Simulation summary

## extra gold atom in CH2-bridged organosilicate glass (SiCOH) with a CH2 bridge fraction of 0.25, charge state +2, E_F at midgap, averaged over the lowest-energy site of each cell
PBEsol on r²SCAN geometries results
remark: not checked against measurements; the glass is a bond-switching model; charge or spin leaves the guest in some cells
solution energy (against bulk Au): 6.70 eV
solution energy (against a free Au atom): 2.97 eV

## trinickel silicide (Pm-3m), substitutional Os impurity at the Si site (Os_Si), rich limits from the elemental reference phases or the onset of spontaneous vacancy formation, neglecting secondary compound phases
PBEsol on r²SCAN geometries results
remark: not checked against measurements
solution energy (Ni-rich, Os from bulk Os): 1.27 eV
solution energy (Si-rich, Os from bulk Os): 3.38 eV

## added Si atom in a-Ru46W28N26, relaxed from the largest voids, site-averaged
PBEsol on r²SCAN geometries results
remark: not checked against measurements; a learned potential made the glass; the glass settled further at some sites
solution energy (against bulk Si): -0.73 eV

## zirconium diboride (P6/mmm), substitutional Be impurity at the Zr site (Be_Zr)
PBEsol on r²SCAN geometries results
remark: not checked against measurements; may not be converged with the cell's size
solution energy (against bulk Be and bulk Zr): 4.60 eV

## WN (Pm-3m), Sn on N's site, rich limits set by the pure elements or spontaneous vacancies, ignoring other compounds
optB86b-vdW on r²SCAN geometries results
remark: not checked against measurements
solution energy (W-rich, Sn from bulk Sn): 5.15 eV
solution energy (N-rich, Sn from bulk Sn): 6.24 eV

## tantalum diboride (P6/mmm), Li at an interstitial site (Li_i)
PBEsol on r²SCAN geometries results
remark: not checked against measurements; it pushes an atom of B off its site
solution energy (against bulk Li): 6.09 eV

## molybdenum phosphide (P-6m2), substitutional Li impurity at the Mo site (Li_Mo)
r2SCAN results
remark: not checked against measurements
solution energy (against bulk Li and bulk Mo): 1.08 eV

## hafnium monocarbide (Fm-3m), substitutional Li impurity at the Hf site (Li_Hf)
PBEsol on r²SCAN geometries results
remark: not checked against measurements
solution energy (against bulk Li and bulk Hf): 6.33 eV